DFT results

crystal & symmetry & system & method & result \\
\hline
Zn4S3Te & Amm2 & Bi substituting for Te, 1 in 4 & r2SCAN+D3(BJ) & M_tot per cell 0.930 μ_B; largest single-site spin moment (m_max) 0.197 μ_B \\
Mg3Y3CuGe2 & P-62m & (10-10) surface, 6.2 Å film & PBEsol & computed band gap E_g 0.00 eV \\
Ti3W & No. 63 & neutral missing W atom (VW), supercell of 32 atoms & r2SCAN+rVV10 & DOS within ~0.4 eV of E_F 1.248 states/eV per atom \\
(111)-oriented Cs2WBr6 surface & No. 225 & 12.2 Å thick & optB88-vdW & work function Φ 4.18 eV \\